Simulation summary

MFM capacitor at 0 V (ferroelectric: Pca21 Hf0.5Zr0.5O2 (111), both electrodes: Rh (111)), 10 cation planes thick, ordered alloy, fcc Rh strained to fit the film, abrupt single-domain model, polarization counted from cubic fluorite by PBEsol on r²SCAN+rVV10 geometries (remark: the same calculation in r2SCAN+rVV10 missed its lab check; includes any change in the interface's bonding) -> ferroelectric modulation of the electron barrier height (polarisation away from minus towards the electrode) -0.09 eV
a-Si3N4 (4.3 F nm⁻², 4.3 NH nm⁻²), etch step (*N)2(*NH)SiF + HF(g) → (*N)(*NH)SiF2 + *NH (HF breaking the Si-N back bond (to *N)), at the Si that starts bonded to F at 1.59, N at 1.69, N at 1.80 and N at 1.84 Å, whose 1.80 Å bond breaks, 1.16 nm² cell by r²SCAN+rVV10 (remark: one patch of a glass that a learned potential made; one site of one small amorphous model; the surface is metastable, as it has a lower form) -> ΔZPE‡ (relative to the adsorbed state) -0.06 eV, zero-point correction to the barrier measured from the separated reactants 0.02 eV, change in zero-point energy upon adsorption, before reaction 0.07 eV
clean Au(111) surface after uptake of 20.6 Cl atoms/nm², reaction 1/2 Cl2(g) → Cl(surface), 0.87 nm² cell by r²SCAN+rVV10 (remark: this method missed its lab check; a lower structure may exist; a rebuilt layer, which a real surface needn't reach) -> average reaction energy from zero to this coverage -0.75 eV, mean energy change of the reaction on going from 13.7 nm⁻² to this coverage -0.48 eV
AlN, defect pair of a hafnium atom occupying an aluminum lattice site and a hafnium atom occupying an aluminum lattice site, in its lowest form at each charge by r²SCAN (remark: not checked against measurements) -> P_min (q = +1, E_F at VBM), lowest principal value of the elastic dipole tensor P_ij (P > 0 for expansion) 19.8 eV, elastic dipole P_mid (intermediate eigenvalue, positive for outward expansion of the crystal), charge +1, E_F = VBM 22.5 eV, P_1 in the +1 charge state for E_F = E_v (elastic dipole principal values ordered P_1 ≥ P_2 ≥ P_3, positive for dilatation of the crystal) 25.0 eV
surface obtained by adding 4.8 Cl atoms per nm² to bare Mo(110), recoil ejection of MoCl2 from the surface, kick along the outward normal to the group MoCl2 as a whole with ligands that it shared with its neighbours, which has 10 Mo-Mo and 4 Cl-Mo bonds to the surface and whose Mo lies 1.82 Å below the highest atom, 0.84 nm² cell at 0 K, one trajectory after a recoil of 9.885 eV by r²SCAN molecular dynamics -> force on the MoCl2 group directed back towards the surface at 197.96 fs 0.64 eV/Å, force on the MoCl2 group directed back towards the surface at 264.94 fs 0.23 eV/Å
GaN, defect pair of a lithium atom occupying a gallium lattice site and a calcium atom occupying a gallium lattice site, charge -2, spin 1/2, about Cs symmetry, nucleus: Ga with 4 N at 1.92 to 1.96 Å, 4.65 Å from the atom with the most spin, mean of 2 alike by HSE06 (remark: the isotropic part lacks core polarization) -> ⁶⁹Ga A-tensor eigenvalue of least magnitude 0.59 MHz, ⁶⁹Ga A-tensor eigenvalue of intermediate magnitude 0.67 MHz, largest-magnitude principal value of the ⁶⁹Ga hyperfine tensor 5.74 MHz
bilayer with HfSe2 below and HfSSe above, AbC AcB stacking, HfSSe layered S-Hf-Se from the bottom, sites lettered from the bottom, anions in capitals, strained to a common lattice by optB86b-vdW (remark: not checked against measurements) -> valence band edge E_v relative to the vacuum above the top surface -5.506 eV, E_CBM − E_vac (top side) -5.169 eV
hydroxylated α-Al2O3(0001), with 15.3 bridging OH per nm², O atom (in CH3AlClO3; bonded to O and C; accepting an H bond from O) of the adsorbed product of the step O-AlMeCl* + O3 → O-AlCl(CH2-OOOH)* (earlier: AlMe2Cl monomer binds at O-H and loses Me as CH4), coverage 0.73 per nm² by r²SCAN ΔSCF on r²SCAN+rVV10 geometries (remark: its lab check passed, but had no case like this; the product may have lower forms) -> O 1s binding energy (referenced to the vacuum level of the adsorbate-free surface, calibrated to one measured line) 537.55 eV, O 1s BE shift from the substrate signal 3.31 eV, initial-state contribution to the substrate-referenced oxygen 1s binding-energy shift 3.14 eV, final-state component of the O 1s CLS (referenced to the substrate line) 0.17 eV
an O vacancy with added SH near the interface of amorphous SiO2 on amorphous InGaZnO4, 0.8 Å into the amorphous InGaZnO4 from interface 1 by HSE06 (remark: one site in one model; the passivant doesn't stay bonded at the defect) -> net spin moment of the cell at charge +6 1 Bohr magnetons, maximum on-site spin moment from Hirshfeld partitioning, on S, charge state +6 0.48 Bohr magnetons
Ge vacancy with added H near the interface of pseudomorphic Si0.5Ge0.5 on Si(001), 3.5 Å into the Si0.5Ge0.5 from interface 1 by TASK (remark: one site in one model; one charge is only metastable; the same calculation in HSE06 missed its lab check) -> (+1/0) charge transition level above the VBM of Si0.5Ge0.5 -0.31 eV
SiH3Cl adsorbed on Si-terminated CoSi2(111) precovered with 2.7 Me-amd per nm², 1.49 nm² cell, Me-amd: N,N'-dimethylacetamidinate by r²SCAN+rVV10//rev-vdW-DF2 (remark: the same calculation in rev-vdW-DF2 missed its lab check on clean surfaces; the layer has a lower arrangement that the search missed; the clean surface's cell may differ in width) -> adsorption energy difference from the bare surface (positive if weaker) -0.30 eV
tetragonal MoSi2 (I4/mmm), stoichiometric crystal by PBEsol + transition-state theory with r²SCAN vibrations (remark: the same calculation in r2SCAN missed its lab check on diffusion in compounds; may not be converged with the cell's size; a lower path may exist) -> E_a of the formula-unit net-transport diffusivity (not tracer) at 300 °C, ⊥ c 6.73 eV, base-10 logarithm of the in-plane (basal) formula-unit diffusion coefficient for net, non-tracer transport, in cm²/s, at 100 °C -89.3, base-10 logarithm of the in-plane (basal) formula-unit diffusion coefficient for net, non-tracer transport, in cm²/s, at 300 °C -57.6, base-10 logarithm of the in-plane (basal) formula-unit diffusion coefficient for net, non-tracer transport, in cm²/s, at 400 °C -48.8
CHCOH* → CCOH* + H*, Al/Cu-terminated η2-CuAl(001), axes b < c < a by harmonic transition-state theory on RPBE//rev-vdW-DF2 -> log10 of the rate constant of the forward reaction in s⁻¹ at 200 °C -6.9, log10 of the rate constant of the forward reaction in s⁻¹ at 300 °C -3.4, log10 of the rate constant of the forward reaction in s⁻¹ at 400 °C -1.0, common logarithm of the rate constant of the back reaction in s⁻¹ per site, at 300 °C and unit coverages 3.5, log10 of the reaction probability per gas-surface collision at 300 °C -3.6
wurtzite ZnO (P63mc), Ag on Zn's site next to Na on Zn's site, charge 0, Cs symmetry, atom: the defect's Na, with 4 O as neighbours by r²SCAN (remark: a nearby empty level may soften the modes too much) -> on-site IFC along the stiffest principal axis (rest of the lattice fixed) 6.82 eV/Å², middle eigenvalue of the on-site force-constant matrix with all other atoms held fixed 6.56 eV/Å², smallest eigenvalue of the on-site force-constant matrix with all other atoms held fixed 5.95 eV/Å²
cubic AlP (F-43m), brittle cleavage parallel to the (110) crystallographic plane, cut between atomic planes 1.94 Å apart, with Al and P outermost on both sides by PBEsol on rescaled r²SCAN geometries (remark: not checked against measurements) -> relaxed cleavage energy (sum over both faces, 1×1 cell) 1.997 J m⁻², rigid decohesion energy (sum over both surfaces, no relaxation) 3.05 J m⁻², rigid-block cohesive strength estimated at the separation of maximum traction in r2SCAN 19.6 GPa
HBr-covered tetragonal SrTiO3(001), SrO-terminated, at 0.8 HBr per nm², starting from the bare surface, 1.21 nm² cell by r²SCAN+rVV10 -> initial-state mean Bader charge of the surface oxygen atoms that go on to bond 1 added H -1.39 e, average Bader charge on surface O atoms with 1 added H, after surface modification -1.39 e, mean length of the intact back bonds to Sr, Ti before the modification (surface O bonded to 1 H of the added atoms) 2.475 Å, mean length of the intact back bonds to Sr, Ti after the modification (surface O bonded to 1 H of the added atoms) 2.451 Å